Cu2 Li1 Sn1 (10-10) surface in P63/mmc; r2SCAN meta-GGA; E_vac − E_F 3.28 eV
Ga1 Se3 Y4 (100) surface in I4/mmm; r2SCAN meta-GGA; E_vac − E_F 3.11 eV
N2 S1 Y3 (01-13) surface in P-3m1; r2SCAN meta-GGA; E_vac − E_F 2.50 eV
tetragonal pentamolybdenum trisilicide (110) surface; r2SCAN meta-GGA; E_vac − E_F 4.78 eV
Ga1 Li2 Mg1 (113) surface in P4/nmm; r2SCAN meta-GGA; E_vac − E_F 3.56 eV
Nb6PbTe in P4/nmm, (001) surface; r²SCAN+rVV10; E_vac − E_F 3.97 eV
Au1 In4 Sr1 (112) surface in Cmcm; r2SCAN meta-GGA; E_vac − E_F 3.82 eV
Al2 Ge2 Tb1 (01-12) surface in P-3m1; r2SCAN meta-GGA; E_vac − E_F 4.19 eV